According to DFT-r2SCAN, substitutional B paired with the F interstitial (B_Ge–F_i) in alpha-germanium has a binding energy of the complex for (B_Ge-F_i)^{0} formed from B_Ge^{-} + F_i^{+} (positive if bound) of 0.76 eV and a binding energy of the complex for (B_Ge-F_i)^{2-} formed from B_Ge^{-} + F_i^{-} (positive if bound) of -0.26 eV.

At the DFT-HSE06 level, the Li interstitial (Li_i) in palladium monoselenide in P42/mbc, #135 shows a transition level ε(+/0) measured from the VBM of 0.91 eV and a transition level ε(+/0) measured down from the CBM of 0.01 eV.